Computed values

PBEsol predicts that a neutral vacant S site in tetragonal Hg₂SSe in P4̄m2, #115 (32-atom supercell, elemental reference states) has a formation energy E_f of 1.34 eV.
PBE predicts that a neutral vacant Si site in monoclinic ScLaSi₂O₇ in C2, #5 (33-atom supercell, elemental reference states) has a formation energy E_f of 12.03 eV.
PBE predicts that a neutral vacant O site in tetragonal bismuth oxyselenide in I4/mmm, #139 (25-atom supercell, elemental reference states) has a formation energy E_f of 3.08 eV.
rSCAN predicts that a neutral P self-interstitial in tetragonal gallium(III) phosphide in I4̄m2, #119 (biaxially strained by +1.2% in the (001) plane, supercell of 32 atoms, phosphorus-rich) (remark: doubtful: it includes the strain energy of another functional's geometry) has a formation energy E_f of 3.96 eV.
optB88-vdW gives a neutral vacant S site (site 1 of 3) in hexagonal Nb₂S₃Se in P6̄m2, #187 (36-atom supercell, elemental reference states) (remark: doubtful: it includes the strain energy of another functional's geometry) a formation energy E_f of 2.69 eV.
PBEsol gives a neutral C interstitial in Hf2TiC3 in I4/mmm (30-atom cell, from the pure elements) a formation energy E_f of 2.68 eV.
r2SCAN predicts that a neutral vacant O site (next to 1 Sn and 1 Ti) in orthorhombic TiSnBa₂O₆ in Amm2, #38 (30-atom supercell, elemental reference states) (remark: doubtful: it includes the strain energy of another functional's geometry) has a formation energy E_f of 4.69 eV.
SevenNet-l3i5 (machine-learned potential) gives neutral antisite Zn on the Mg sublattice in cubic ZnMg₃O₄ in Pm3̄m, #221 (32-atom supercell, elemental reference states) a formation energy E_f of 2.81 eV.
PET-OMat-S (machine-learned potential) gives a neutral Ga-on-S antisite in a sheet of GaS (36-atom cell, S-rich) a formation energy E_f of 4.69 eV.
PBE gives a neutral O self-interstitial in monoclinic Ti₃ZrO₈ in Cm, #8 (48-atom supercell, elemental reference states) a formation energy E_f of 1.09 eV.
PBE gives a neutral vacant Ge site (next to 4 Ge) in tetragonal Ge₃C in P4̄m2, #115 (Ge-rich environment, 32 atoms per supercell) a formation energy E_f of -0.78 eV.
r2SCAN predicts that a neutral Al-on-Cd antisite in Al2Cd in I4/mmm (27-atom cell, Cd-rich) (remark: doubtful: it includes the strain energy of another functional's geometry) has a formation energy E_f of -0.31 eV.
r2SCAN gives a neutral vacant Ga site (site 1 of 6) in monoclinic Ga₃As₂Sb in Cm, #8 (36-atom supercell, elemental reference states) (remark: doubtful) a formation energy E_f of 3.15 eV.
PBE gives a neutral vacant N site (site 3 of 4) in monoclinic AlGaIn₂N₄ in Pm, #6 (32-atom supercell, elemental reference states) a formation energy E_f of 2.30 eV.
PET-OMat-S (machine-learned potential) predicts that a neutral Nb self-interstitial in orthorhombic MoW₂NbSe₈ in Pmm2, #25 (24-atom supercell, elemental reference states) (remark: doubtful: it includes the strain energy of another functional's geometry) has a formation energy E_f of 3.16 eV.
r²SCAN+rVV10 predicts that neutral antisite Te on the Ta sublattice in hexagonal MoTaS₂Te₂ in P6̄m2, #187 (24-atom supercell, elemental reference states) (remark: doubtful: it includes the strain energy of another functional's geometry) has a formation energy E_f of 5.32 eV.
PBE predicts that neutral antisite Ga on the In sublattice in rhombohedral IGZO in R3m, #160 (28-atom supercell, elemental reference states) (remark: doubtful: it includes the strain energy of another functional's geometry) has a formation energy E_f of -0.54 eV.
LDA gives a neutral As self-interstitial in monoclinic AlGa₄As₅ in Cm, #8 (30-atom supercell, elemental reference states) a formation energy E_f of 3.28 eV.
PBE+D3(BJ) gives a neutral vacant Zn site in monoclinic ZnMgCl₄ in P2/m, #10 (24-atom supercell, elemental reference states) a formation energy E_f of 5.37 eV.
PBE predicts that a neutral Ga self-interstitial in trigonal GaBBi₂ in P3m1, #156 (36-atom supercell, elemental reference states) has a formation energy E_f of 1.26 eV.
PBEsol predicts that a neutral vacant Ru site in FeSi-type ruthenium monosilicide (Si-rich environment, 32 atoms per supercell) has a formation energy E_f of 0.23 eV.
PBEsol predicts that a neutral Al interstitial in Ga2AlP2As in Cm (36-atom cell, from the pure elements) has a formation energy E_f of 3.44 eV.
WC gives a neutral monovacancy in diamond cubic silicon (32-atom supercell, elemental reference states) (remark: doubtful: it includes the strain energy of another functional's geometry) a formation energy E_f of 3.67 eV. Experimentally, Si (Fd-3m) has a vacancy formation energy of 3.6 eV (EPR).
LDA predicts that neutral antisite Ta on the Nb sublattice in cubic NbTa₃ in Fm3̄m, #225 (Ta-rich environment, 32 atoms per supercell) (remark: doubtful: it includes the strain energy of another functional's geometry) has a formation energy E_f of 0.03 eV.